- ζ-niobium pentoxide, Au incorporated on the Nb sublattice: HSE06 distance from the Au atom to its nearest neighbour, O (charge 0) 1.95 Å, displacement of the Au atom from the lattice site (charge 0) 0.23 Å, distance from the Au atom to its nearest neighbour, O (charge -2) 1.96 Å, displacement of the Au atom from the lattice site (charge -2) 0.19 Å, distance from the Au atom to its nearest neighbour, O (charge -3) 2.07 Å, displacement of the Au atom from the lattice site (charge -3) 0.12 Å
- HfZrO4 (P21), interstitial Au, an ordered alloy: DD-RSH-CAM distance from the Au atom to its nearest neighbour, O (charge +4) 1.94 Å, distance from the Au atom to its nearest neighbour, O (charge +3) 1.94 Å, distance from the Au atom to its nearest neighbour, O (charge +2) 2.02 Å, distance from the Au atom to its nearest neighbour, O (charge +1) 2.09 Å, distance from the Au atom to its nearest neighbour, O (charge -1) 2.44 Å
- trigonal lithium niobate, Au interstitial: HSE06 (remark: the guest may have taken a host atom's site; this charge state isn't settled) distance from the Au atom to its nearest neighbour, O (charge +5) 1.97 Å, distance from the Au atom to its nearest neighbour, O (charge +3) 2.01 Å, distance from the Au atom to its nearest neighbour, O (charge +1) 2.10 Å
- WO3 (P21/c), interstitial Au: HSE06 (remark: this charge state isn't settled) distance from the Au atom to its nearest neighbour, O (charge +4) 1.97 Å, distance from the Au atom to its nearest neighbour, O (charge +3) 1.94 Å, distance from the Au atom to its nearest neighbour, O (charge +1) 2.33 Å